Simulation summary

| compound | space group | case | theory | Fermi-surface average of vF [10⁵ m/s] | elastic strain energy [meV per atom] | axial stress under uniaxial loading (tensile positive) [GPa] |
|---|---|---|---|---|---|---|
| 1T-SiTe2 | P-3m1 | +2% uniaxial strain along [11-20], other dimensions held | BEEF-vdW | 4.793 | 2.411 | 1.298 |